interstitial O near the interfaces of the HfO₂/SiO₂ stack on Si(110), 1.6 Å into the amorphous HfO2 from interface 3, the second interface of SiO2 with HfO2, bonded to 2 Hf + 1 O at charge 0, bonded to 3 Hf at charge -2
functional: r2SCAN meta-GGA
remark: one site in one model; one charge is only metastable; the defect moves or rebonds away from this site; its depth differs with its charge; the same calculation in HSE06 missed its lab check
Fermi energy relative to the Si VBM at which charge states -1 and -2 are equally stable: -1.30 eV